First-principles data

DFT (r2SCAN) gives ScZr2Ir4Zn [R-3m] a quadrupole coupling size (Zr) of 3.04 MHz, a highest NQR line (Zr) of 0.911 MHz, a field gradient Vzz (Zn) of 0.20 ×10²¹ V/m², a field gradient's asymmetry (Zn) of 0.00, a quadrupole coupling size (Zn) of 0.579 MHz and a highest NQR line (Zn) of 0.174 MHz.
DFT (r2SCAN) predicts that Ce₂LaLiN₄ [Cmcm, #63] has a quadrupole coupling size (La) of 44.7 MHz, a highest NQR line (La) of 9.50 MHz, a field gradient Vzz (Ce) of 11.8 ×10²¹ V/m² and a field gradient's asymmetry (Ce) of 0.36.
r2SCAN+rVV10 gives CuNd₃GeSe₇ [P6₃, #173] a quadrupole coupling size (Ge) of 8.97 MHz and a highest NQR line (Ge) of 1.50 MHz.
DFT (r2SCAN) gives PbFCl-type strontium bromide fluoride a quadrupole coupling size (Br) of 21.4 MHz, a highest NQR line (Br) of 10.7 MHz, a field gradient Vzz (F) of -0.24 ×10²¹ V/m² and a field gradient's asymmetry (F) of 0.00.
DFT (r2SCAN) predicts that TaCuTe₂ [P2₁/m, #11] has a quadrupole coupling size (Ta) of 445 MHz and a highest NQR line (Ta) of 89.1 MHz.
DFT (r2SCAN) gives ZrMg₄Sc [Pmmm, #47] a quadrupole coupling size (Zr) of 23.9 MHz and a highest NQR line (Zr) of 7.13 MHz.
DFT (r2SCAN) gives Ga₃Ti₃Sc [P6₃/m, #176] a quadrupole coupling size (Ti) of 13.0 MHz, a highest NQR line (Ti) of 2.79 MHz, a field gradient Vzz (Ga) of 5.27 ×10²¹ V/m², a field gradient's asymmetry (Ga) of 0.57, a quadrupole coupling size (Ga) of 21.8 MHz and a highest NQR line (Ga) of 11.5 MHz.
DFT (r2SCAN) gives ZnZrNb2O8 [P2] a quadrupole coupling size (Zr) of 24.4 MHz and a highest NQR line (Zr) of 7.22 MHz.
DFT (r2SCAN) gives SnPd₂La₂ [Immm, #71] a quadrupole coupling size (Pd) of 296 MHz, a highest NQR line (Pd) of 88.8 MHz, a field gradient Vzz (Sn) of -7.04 ×10²¹ V/m² and a field gradient's asymmetry (Sn) of 0.76.
r2SCAN+rVV10 gives K2LiVSe4 [Fddd] a quadrupole coupling size (Li) of 0.050 MHz, a highest NQR line (Li) of 0.026 MHz, a field gradient Vzz (V) of -0.76 ×10²¹ V/m², a field gradient's asymmetry (V) of 0.56, a quadrupole coupling size (V) of 0.958 MHz and a highest NQR line (V) of 0.199 MHz.
DFT (r2SCAN) predicts that Ca2MnCu3As4 [P-4m2] has a quadrupole coupling size (Mn) of 0.544 MHz and a highest NQR line (Mn) of 0.163 MHz.
DFT (r2SCAN) gives Ba2Pt6GaAs [R-3m] a quadrupole coupling size (Ga) of 46.5 MHz, a highest NQR line (Ga) of 23.3 MHz, a field gradient Vzz (As) of -0.27 ×10²¹ V/m², a field gradient's asymmetry (As) of 0.00, a quadrupole coupling size (As) of 2.06 MHz and a highest NQR line (As) of 1.03 MHz.
r2SCAN+U+rVV10 gives Sn₂MnRbI₈ [P1̄, #2] a quadrupole coupling size (Mn) of 23.3 MHz and a highest NQR line (Mn) of 6.35 MHz.
r2SCAN+U gives UCaRbCl₆ [P3̄1c, #163] a quadrupole coupling size (Ca) of 0.190 MHz, a highest NQR line (Ca) of 0.041 MHz, a field gradient Vzz (Cl) of -2.96 ×10²¹ V/m², a field gradient's asymmetry (Cl) of 0.48, a quadrupole coupling size (Cl) of 5.86 MHz and a highest NQR line (Cl) of 3.04 MHz.
r2SCAN+rVV10 gives C₄H₆N₄O₂ [Cmcm, #63] a quadrupole coupling size (N) of 4.50 MHz and a highest NQR line (N) of 3.70 MHz.
DFT (r2SCAN) gives Sr3Cu4Al4 [I-43m] a quadrupole coupling size (Cu) of 10.6 MHz, a highest NQR line (Cu) of 5.30 MHz and a field gradient Vzz (Al) of 0.02 ×10²¹ V/m².
DFT (r2SCAN) gives RuCo₃Sr₂Ge₄ [P4̄m2, #115] a quadrupole coupling size (Ru) of 35.5 MHz and a highest NQR line (Ru) of 10.6 MHz.
DFT (r2SCAN) gives Cr₃Nb₃N [Fd3̄m, #227] a quadrupole coupling size (N) of 0.143 MHz and a highest NQR line (N) of 0.107 MHz.
DFT (r2SCAN) gives Ba₂ZnP₆O₂₈ [C2/c, #15] a quadrupole coupling size (Zn) of 57.2 MHz and a highest NQR line (Zn) of 17.1 MHz.
DFT (r2SCAN) predicts that MnMoTi₃ [Cmcm, #63] has a quadrupole coupling size (Mn) of 7.08 MHz and a highest NQR line (Mn) of 2.03 MHz.
DFT (r2SCAN) gives PdCoHf₄ [P4/mcc, #124] a quadrupole coupling size (Co) of 4.77 MHz, a highest NQR line (Co) of 1.02 MHz, a field gradient Vzz (Pd) of -6.46 ×10²¹ V/m², a field gradient's asymmetry (Pd) of 0.00, a quadrupole coupling size (Pd) of 103 MHz and a highest NQR line (Pd) of 30.9 MHz.
DFT (r2SCAN) gives PdMgNa₂H₆ [P4/mmm, #123] a quadrupole coupling size (Mg) of 7.97 MHz and a highest NQR line (Mg) of 2.39 MHz.
DFT (r2SCAN) gives Ca2N2I [C2/c] a quadrupole coupling size (N) of 3.53 MHz, a highest NQR line (N) of 2.76 MHz, a field gradient Vzz (I) of 16.7 ×10²¹ V/m², a field gradient's asymmetry (I) of 0.41, a quadrupole coupling size (I) of 278 MHz and a highest NQR line (I) of 80.7 MHz.
r2SCAN+rVV10 predicts that HfKCl₁₄ [P1, #1] has a quadrupole coupling size (Hf) of 1726 MHz and a highest NQR line (Hf) of 360 MHz.
DFT (r2SCAN) gives CuAl₂ (copper dialuminide) [I4/mmm, #139] a quadrupole coupling size (Al) of 0.872 MHz and a highest NQR line (Al) of 0.262 MHz.
DFT (r2SCAN) gives MnCo5Ga2 [I4/mmm] a quadrupole coupling size (Ga) of 10.5 MHz and a highest NQR line (Ga) of 5.24 MHz.
DFT (r2SCAN) gives GaFe₆Ti [Cmmm, #65] a quadrupole coupling size (Ga) of 5.25 MHz and a highest NQR line (Ga) of 2.66 MHz.
DFT (r2SCAN) gives Bi2PtO4 [P4/ncc] a quadrupole coupling size (O) of 4.36 MHz and a highest NQR line (O) of 1.26 MHz.
r2SCAN+rVV10 gives CsSrSbCl6 [P312] a quadrupole coupling size (Sr) of 15.3 MHz, a highest NQR line (Sr) of 2.55 MHz, a field gradient Vzz (Sb) of -0.166 ×10²¹ V/m², a field gradient's asymmetry (Sb) of 0.00, a quadrupole coupling size (Sb) of 2.18 MHz and a highest NQR line (Sb) of 0.653 MHz.
DFT (r2SCAN) predicts that In₂CuCa [Cmcm, #63] has a quadrupole coupling size (Cu) of 6.87 MHz, a highest NQR line (Cu) of 3.71 MHz, a field gradient Vzz (In) of 7.88 ×10²¹ V/m², a field gradient's asymmetry (In) of 0.55, a quadrupole coupling size (In) of 147 MHz and a highest NQR line (In) of 23.9 MHz.
r2SCAN+rVV10 predicts that AgLiKCl₃ [P2₁/m, #11] has a quadrupole coupling size (Li) of 0.036 MHz, a highest NQR line (Li) of 0.018 MHz, a field gradient Vzz (Ag) of 3.79 ×10²¹ V/m² and a field gradient's asymmetry (Ag) of 0.18.
DFT (r2SCAN) gives MgLaGeSi [I4₁/amd, #141] a quadrupole coupling size (Mg) of 1.06 MHz, a highest NQR line (Mg) of 0.289 MHz, a field gradient Vzz (Ge) of 8.17 ×10²¹ V/m², a field gradient's asymmetry (Ge) of 0.14, a quadrupole coupling size (Ge) of 38.7 MHz and a highest NQR line (Ge) of 6.44 MHz.